Computed values

Within r²SCAN, monoclinic ZnAuPd₆ in C2/m is found to have a palladium 4d occupation number per atom of 9.4, an EF-referenced center of mass of the occupied Pd 4d partial DOS of -2.39 eV, a gold 5d occupation number per atom of 9.7, an EF-referenced center of mass of the occupied Au 5d partial DOS of -4.05 eV, a zinc 3d occupation number per atom of 10 and an EF-referenced center of mass of the occupied Zn 3d partial DOS of -6.90 eV.
tetragonal Co₂Zr₉P₄ in P4/mbm was studied in r²SCAN, where its zirconium 4d occupation number per atom equals 3.1, its EF-referenced center of mass of the occupied Zr 4d partial DOS equals -1.95 eV, its cobalt 3d occupation number per atom equals 7.8, its EF-referenced center of mass of the occupied Co 3d partial DOS equals -2.31 eV, its phosphorus 3p occupation number per atom equals 3.8 and its EF-referenced center of mass of the occupied P 3p partial DOS equals -4.19 eV.